First-principles data

Sc2Mn3Ir (space group R-3m)
functional: r²SCAN
remark: doubtful: it relaxed to a cell whose proportions differ from the given one's by over 8%
lowest optical phonon at the zone centre (negative if imaginary): 78.66 cm⁻¹

In2SbTe (space group P4/mmm)
functional: GGA-PBEsol
lowest optical phonon at the zone centre (negative if imaginary): 21.04 cm⁻¹